{"compound": "tetragonal Ta₃Si", "space_group": "I-4", "system": "(100) surface, d_slab = 10.2 Å", "method": "DFT-r2SCAN", "electron work function [eV]": 4.11}
{"compound": "monoclinic Re₂Mo₃S₁₀", "space_group": "Cm", "system": "2D sheet, number of layers: 1", "method": "r2SCAN+D3(BJ)", "energy of cleavage [J/m^2]": 0.46}
{"compound": "tetragonal In₆Pd₄Sr", "space_group": "I-42m", "system": "point defect Zn_Pd, substitution level 1/12", "method": "r2SCAN+SOC", "remark": "doubtful: it includes the strain energy of another functional's geometry", "substitution energy [eV]": 0.92}
{"compound": "trigonal NbTi₄ZrN₆", "space_group": "P3m1", "system": "point defect Vac_N× (site 4 of 6), 48 atoms/cell", "method": "DFT-r2SCAN", "average outward movement of the atoms coordinating the defect site [Å]": 0.070}
{"compound": "orthorhombic CrFr₂Se₂", "space_group": "Ibam", "system": "point defect Bi_Cr, substitution level 1/6", "method": "DFT-PBEsol", "substitution energy [eV]": 0.53}
{"compound": "rhombohedral Al₂CuTi", "space_group": "R-3m", "method": "DFT-PBEsol", "bulk elastic modulus [GPa]": 106}
{"compound": "In5P3As2", "space_group": "C2", "system": "(100) surface, 9.4 Å film", "method": "DFT-HSE06", "remark": "doubtful: it includes the strain energy of another functional's geometry", "surface energy per unit area [J/m^2]": 0.89}
{"compound": "monoclinic Fe₃V₂S₄", "space_group": "Cm", "method": "MACE-MPA-0 (machine-learned potential)", "isotropic aggregate V_S [km/s]": 2.492, "θ_D from the mean sound velocity [K]": 342.4}